1. YScNi$_{2}$Sb$_{2}$ (Pm, monoclinic): r2SCAN elastic tensor component C$_{46}$ -0.2 GPa
2. CaIrIn$_{2}$Al$_{2}$ (Pmma, orthorhombic): r2SCAN intraband plasma frequency 3.64 eV, Fermi velocity v$_{F}$ (rms) 7.28 ×10⁵ m/s, electrical resistivity times electron MFP 28.3 ×10⁻¹⁶ Ω m², minimum plasma frequency 2.88 eV, largest principal value of ω$_{p}$ 4.48 eV, resistivity–mean free path product along the best axis 19.1 ×10⁻¹⁶ Ω m²
3. Ni$_{2}$CuGa$_{2}$ (P4/mbm, tetragonal): r2SCAN K$_{0}$ 159 GPa
4. SrPd$_{6}$SiAs$_{3}$ (P$\bar{6}$m2, hexagonal): r2SCAN electronic DOS at the Fermi energy 0.57 per eV per atom